GaAlNSb (space group Cc), (010) surface, 3.7 Å film by HISS+SOC -> computed direct gap E_g,dir 2.432 eV
trigonal Ce2N2Se (space group P-3m1) by TASK -> computed direct gap E_g,dir 1.433 eV